Q: What does MACE-MPA-0 (machine-learned potential) give for YSiGeTaO8 [I-4m2]?
A: The Hill shear modulus is 69.84 GPa, the E_VRH is 185.4 GPa, the elastic stiffness constant C11 is 302.4 GPa, the elastic stiffness constant C12 is 65.59 GPa, the elastic stiffness constant C13 is 118.7 GPa and the elastic stiffness constant C33 is 454.6 GPa.